Computed values

| Compound | Space group | Case | Functional | Result |
|---|---|---|---|---|
| ZrNiAu2 | Pmmn | - | DFT-r2SCAN | crystal density 13.72 g/cm^3; cohesive energy 4.75 eV/atom; DOS at the Fermi level 0.452 per eV per atom |
| Sr2Ca3O(O2)4 | No. 12 | - | DFT-r2SCAN | crystal density 3.88 g/cm^3; formation energy ΔE_cp relative to the most competing phases 58 meV atom⁻¹; cohesive energy 4.76 eV/atom |
| Lu2CuAl3 | No. 166 | - | DFT-r2SCAN | crystal density 7.53 g/cm^3; formation energy ΔE_cp relative to the most competing phases 17 meV atom⁻¹; cohesive energy 4.39 eV/atom; DOS at the Fermi level 0.52 per eV per atom |
| Tm6Ni13Zn3 | No. 166 | - | DFT-r2SCAN | crystal density 9.81 g/cm^3; formation energy ΔE_cp relative to the most competing phases 80 meV atom⁻¹; DOS at the Fermi level 0.41 per eV per atom |
| Ta5Mo2As2 | I4/mmm | - | r2SCAN+rVV10 | crystal density 13.47 g/cm^3; formation energy ΔE_cp relative to the most competing phases 54 meV atom⁻¹; cohesive energy 6.94 eV/atom; DOS at the Fermi level 0.46 per eV per atom |
| Hg3In2O6 | No. 12 | without spin polarization | DFT-r2SCAN | crystal density 8.63 g/cm^3; cohesive energy 3.07 eV/atom |
| LiMgInS3 | Imm2 | - | r2SCAN+rVV10 | crystal density 3.69 g/cm^3; formation energy ΔE_cp relative to the most competing phases 38 meV atom⁻¹; cohesive energy 3.83 eV/atom |
| Ti4C3N | I4/mmm | - | DFT-r2SCAN | crystal density 5.04 g/cm^3; formation energy ΔE_cp relative to the most competing phases -3 meV atom⁻¹; cohesive energy 7.05 eV/atom; DOS at the Fermi level 0.22 per eV per atom |